r2SCAN on r2SCAN+rVV10 geometries predicts that a free-standing (111) film of 6 cation layers cut from polar orthorhombic (Pca21) HfO2 (polar axis c, 1×2 cell, with 2 × (OH⁻ added on the positive face and H⁺ added on the negative face), doped with 2 Y for Hf and 1 O vacancy per 90 Å² cell, dopants in the outermost cation layer at the polarization's positive face) (remark: not checked against measurements) has a dopant formation energy with bixbyite Y2O3 as source and monoclinic HfO2 as sink of -1.118 eV per Y. r2SCAN on r2SCAN+rVV10 geometries predicts that a free-standing (-111) film of 6 cation layers cut from monoclinic (P21/c) ZrO2 (bare, doped with 1 Y for Zr and 1 interstitial H per 44 Å² cell, dopants in the middle layers) (remark: not checked against measurements) has an Y incorporation energy (sources: bixbyite Y2O3 and H2O, sink: monoclinic ZrO2) of 0.080 eV per Y and a magnitude of the dopant-induced change in the vacuum potential step across the slab of 0.15 eV. PBEsol on r2SCAN+rVV10 geometries predicts that a 6-cation-layer (0001) free-standing slab of La2O3 in the hexagonal P-3m1 phase (Y-doped, 1 Y for La per 53 Å² cell, dopants in the second cation plane, bare, 2 × 2 lateral supercell, indexing cell 3.9 × 3.9 × 6.1 Å) (remark: not checked against measurements) has a solution energy (taking up bixbyite Y2O3 and giving off hexagonal La2O3) of 0.201 eV per Y and a change in vacuum-level discontinuity on dopant incorporation (surface near the dopants minus remote surface) of 0.02 eV.